When one Cr atom on suspended single-layer 1H-WS2 with a pair of neighbouring V_S in the upper face (landing site for approach from below) is calculated with r2SCAN+rVV10, the net Bader charge of Cr is 0.92 e, the Hirshfeld spin moment of Cr is 4.33 μ_B, the total spin moment M_tot is 4 μ_B, the nearest-neighbour Cr–S distance is 2.37 angstrom and the nearest-neighbour Cr–W distance is 2.97 angstrom.